Compound, System, Theory, Remark, Surface-normal component of the infrared intensity per cell [km/mol]
α-cristobalite SiO2(101) surface with 4.9 single silanol groups per nm², "band of the Si-O stretch of O bonded to Hf and Si (mixed with the Hf-O stretch of O bonded to Hf and Si; one mode per cell) at the reacting site after the step Hf-O-H* + HfCl4 → Hf-O-HfCl3* + HCl (earlier: HfCl4 binds at O-H and loses Cl as HCl, then H2O replaces the grafted group's Cl with OH, releasing HCl (three times)), cell area 1.6 nm²", GGA-PBEsol, not checked against measurements; the product may have lower forms, 200